{"compound": "BiLu₂Ca₇LiS₄F₁₆", "space_group": "I4mm", "method": "HSE06 with spin-orbit coupling", "Rashba contribution to the spin texture at the conduction band edge (HSE06) [%]": 73, "fraction of the CBM spin texture along a single axis (HSE06) [%]": 95, "HSE06-calculated overall uniaxial share of spin polarisation at the conduction band edge [%]": 50, "valley splitting energy at the top of the valence band with the HSE06 hybrid functional [meV]": 0.000, "direct–fundamental bandgap difference ΔEg in HSE06 with SOC [eV]": 0.14}
{"compound": "H2O", "space_group": "Cmc21", "method": "HSE06 with spin-orbit coupling", "Rashba contribution to the spin texture at the conduction band edge (HSE06) [%]": 0.00}